First-principles data

When ordered Al0.5Ga0.5 (R-3m) is calculated with DFT (r2SCAN), the (ρλ)_ab is 5.123 10⁻¹⁶ Ω m².
We ran hybrid DFT (HSE06) on VP4 (C2/c) (under biaxial strain of -2.4% in the (100) plane) and found that its near-Fermi-level density of states (DOS, window half-width ≈ 0.2 eV) is 0.290 states/eV per atom, its strain-induced change in total energy is 14.82 meV/atom and its average of the two in-plane principal stresses (tension taken as positive) is -6.769 GPa.
We ran r²SCANh on Fr2NbSeCl5 (I4mm) (-1.5% axial strain in the [001] direction) and found that its computed Eg is 2.57 eV.
We ran WC on ZrVN2 (P-6) and found that its near-Fermi-level density of states (DOS, window half-width ≈ 0.4 eV) is 0.471 states/eV per atom.
We ran DFT (r2SCAN) on Cd4Zn2SeS3Te2 (C2) and found that its computed Eg is 1.04 eV.
We ran hybrid DFT (HSE06) on ordered Cs0.5Li0.5I (P4/nmm) and found that its cell volume per atom is 42.4 Å^3/atom.
We ran PET-OMAD-S (machine-learned potential) on Zr4SiC2P (P-6m2) and found that its K0 is 158 GPa.
When Cu3AuSn2 (P-3m1) is calculated with DFT (PBEsol), the min. optical phonon freq. at Γ (imag. as negative) is 30.13 1/cm.
When YHfInAl (P4mm) is calculated with WC, the near-Fermi-level density of states (DOS, window half-width ≈ 0.2 eV) is 0.937 states/eV per atom.
We ran hybrid DFT (HSE06) on NbRh2Al3 (P4/mmm) and found that its stiffness matrix element C33 is 273.5 GPa, its stiffness matrix element C44 is 129.6 GPa, its Poisson's ratio (Hill) is 0.272, its isotropic aggregate VP is 6.656 km/s, its shear sound speed (polycrystalline) is 3.726 km/s and its elastic Debye temperature θD is 509.8 K.
When Hf3RuIn2 (P4/mmm) is calculated with hybrid DFT (HSE06), the computed Eg is 0.00 eV.
We ran HISS on Rb4MgP2 (R-3m) and found that its cell volume per atom is 40.9 Å^3/atom.
When Ce2TiAlO6 (R-3) is calculated with HISS, the total magnetic moment per atom is 0.30 μ_B/atom.
When ScNb2Mn3 (P4/mmm) is calculated with PBEsol+DMFT (remark: doubtful: the result may owe much to the strain of another method's geometry), the largest long-lived d-shell local moment in the paramagnetic state is 1.034 Bohr magnetons, the largest instantaneous d-shell moment m_inst is 2.246 Bohr magnetons and the mass enhancement m*/m is 1.726.
We ran vdW-DF-cx on SrLaAgGe (F-43m) and found that its formation energy is -0.55 eV/atom.
When SrCaPt2Ga (Imm2) is calculated with DFT (PBEsol) (remark: without LO-TO splitting), the maximum zone-center phonon frequency (no LO-TO splitting) is 216 1/cm.